Computed values

crystal; space group; theory; remark; total-energy difference E − E_Pn-3m [meV atom⁻¹]
Cu2O; Fd-3m, #227; HSEsol; doubtful: it includes the strain energy of another functional's geometry; 130.1